DFT results

SiCl3 on Si-terminated tetragonal MoSi2(112) with 7.3 preadsorbed N atoms per nm², lateral cell area: 1.24 nm² by optB88-vdW//rev-vdW-DF2 (remark: the same calculation in rev-vdW-DF2 missed its lab check on clean surfaces; the surface itself rearranges; the layer rearranges into a lower form than its reference; may include a further rebuilding of the surface) => formation energy referenced to gas-phase HCl, SiH4 and H2 -3.29 eV